- BaMg₂PtSi in #107: PBEsol B_0 59 GPa